Formula	Space group	System	Theory	Result
corundum (Al2O3)	-	interstitial Zn atom, charge +2	hybrid DFT (HSE06)	on-site force constant of Zn (softest direction) 15.8 eV/Å²; on-site force constant of Zn (intermediate direction) 15.8 eV/Å²; on-site force constant of Zn (stiffest direction) 29.9 eV/Å²
wurtzite BeO	#186	Zn dopant on a Be site, neutral	DFT-PBEsol	on-site force constant of Zn (softest direction) 17.9 eV/Å²; on-site force constant of Zn (intermediate direction) 18.6 eV/Å²; on-site force constant of Zn (stiffest direction) 18.6 eV/Å²
ZnInGaO4	#160	ordered model	DFT (r2SCAN)	on-site force constant of Zn (softest direction) 10.4 eV/Å²; on-site force constant of Zn (intermediate direction) 10.4 eV/Å²; on-site force constant of Zn (stiffest direction) 11.1 eV/Å²
zinc-blende GeSi	F-43m	Zn on Si's site, ordered model, charge -2	hybrid DFT (HSE06)	on-site force constant of Zn (in any direction) 9.0 eV/Å²
beta-Ga2O3	C2/m	Zn on Ga's site, tetrahedral Ga site, charge -1	DFT (r2SCAN)	on-site force constant of Zn (softest direction) 10.9 eV/Å²; on-site force constant of Zn (intermediate direction) 14.5 eV/Å²; on-site force constant of Zn (stiffest direction) 15.8 eV/Å²
wurtzite ZnO	#186	-	DFT-PBEsol	on-site force constant of Zn (softest direction) 10.4 eV/Å²; on-site force constant of Zn (intermediate direction) 10.9 eV/Å²; on-site force constant of Zn (stiffest direction) 10.9 eV/Å²
rocksalt MgO	-	Zn dopant on a Mg site, neutral	hybrid DFT (HSE06)	on-site force constant of Zn (in any direction) 10.1 eV/Å²
BN	F-43m	Zn on B's site, charge -1	hybrid DFT (HSE06)	on-site force constant of Zn (in any direction) 30.5 eV/Å²